Crystal & System & Functional & Remark & ¹⁷O isotropic hyperfine coupling constant [MHz] & Anisotropic part b of the ¹⁷O hyperfine interaction (A∥ = a$_{iso}$ + 2b) [MHz] & ¹⁷O quadrupolar coupling constant C$_Q$ [MHz] & Asymmetry parameter η & Spin-up minus spin-down electron count in the atom's Voronoi cell [electrons] & s-orbital spin population in the atom's PAW sphere [electrons] \\
\hline
monoclinic HfO$_2$ & Al$_\text{Hf}$–Al$_\text{Hf}$ pair, charge -1, spin 1/2, about C1 symmetry, nucleus: O with 1 Al at 1.85 Å and 2 Hf at 2.17 to 2.20 Å, 2.38 Å from the atom with the most spin & HSE06 hybrid DFT & this charge is never the stable one & -43.6 & -31.7 & -2.72 & 0.56 & 0.187 & 0.007 \\